DFT results

TlInCd₂F₄Cl₂ [I4mm], at 1 GPa; HSE06; theoretical bandgap: 2.5 eV